## amorphous InGaZnO4 cooled from the melt at 3 K/ps, Zn atom (bonded to 5 O; to 4 O without the defect; 2.59 Å from the defect) at interstitial H (charge -1; as a hydroxyl; nearest metals Ga at 2.4 Å, Zn at 2.6 Å, Ga at 2.6 Å, In at 2.7 Å and In at 2.9 Å)
r2SCAN meta-GGA results
remark: such values missed their lab check; a learned potential made the glass; metals trap two of the electrons, and in HSE06 such forms are almost never as stable as charge +1; includes a lasting rearrangement of the glass
C_Q(⁶⁷Zn): 25.1 MHz
asymmetry parameter of the nuclear quadrupole interaction: 0.48